{"compound": "InPb", "space_group": "R-3m", "method": "PBEsol", "volume [Å³ per atom]": 28.0}
{"compound": "TiMo intermetallic", "space_group": "Cmmm", "method": "MACE-MPA-0 (machine-learned potential)", "volume [Å³ per atom]": 16.0}
{"compound": "hafnium zirconium oxide (Hf3ZrO8)", "space_group": "Pmm2", "system": "+1.5% biaxial strain in the (010) plane", "method": "r2SCAN+rVV10", "volume [Å³ per atom]": 11.2}
{"compound": "Nb6InPb intermetallic", "space_group": "Pm-3", "system": "+3% biaxial strain in the (001) plane", "method": "PBEsol", "density of states within about 0.2 eV of the Fermi level [states/eV per atom]": 1.339, "energy relative to the unstrained cell [meV/atom]": 22.12, "mean in-plane stress, positive in tension [GPa]": 7.028}